DFT results

[LAK ΔSCF on r2SCAN geometries] amorphous indium zinc oxide with an atomic In:Zn ratio of 2:1, O atom (neighbours In at 2.11 Å (which has 4 O), In at 2.18 Å (6 O), In at 2.19 Å (5 O), In at 2.23 Å (5 O); 2.67 Å from the defect) at an O vacancy holding one H (charge -1; as H on metal; the missing O was bonded to 3 In; nearest metals In at 1.7 Å, In at 1.9 Å, In at 2.2 Å, In at 3.3 Å and In at 3.7 Å) (remark: not checked against measurements; a learned potential made the glass; it may ionize in a larger cell; metals trap two of the electrons, and in HSE06 such forms are almost never as stable as charge +1; without the cell's charged background, about 0.2 eV higher per unit of positive charge): oxygen 1s core-level binding energy minus its mean value in the film without defects = 0.17 eV
[r2SCAN ΔSCF on HSE06 geometries] SiO₂ film on the Si(001) substrate, O atom (bonded to 2 Si at 1.60 to 1.67 Å with an angle of 156°; 3.5 Å from the defect's centre; 0.4 Å into the amorphous SiO2 from the interface) at a Si dangling bond (backed by three Si) (charge -1; 0.5 Å into the Si from the interface) in a stack (remark: atoms' shifts narrowly missed their lab check; one small model of the interface): O 1s chemical shift relative to the same atom in the absence of the defect = -0.58 eV